Calculated properties

crystal; space group; system; theory; remark; result
MnP-type NiSi(100); -; 5.2 Å film; DFT-PBE; -; "average nearest-neighbor distance ⟨dNN⟩ 2.284 Å; film thickness (nucleus to nucleus) 4.236 Å; shortest nearest-neighbor distance 2.271 Å"
Si2Zr(110); Cmcm, no. 63; 3.6 Å film; DFT-r2SCAN; doubtful: it includes the strain energy of another functional's geometry; surface energy 2.0 J/m^2
B4MoNb; Pmmm, no. 47; neutral niobium-on-molybdenum antisite (Nb_Mo), 24-atom cell, from the pure elements; DFT-PBEsol; -; ΔEf -1.3 eV
Ca2MnO8Ti2; C2/m, no. 12; -; DFT-PBE; -; largest single-site spin moment (m_max) 2.819 Bohr magnetons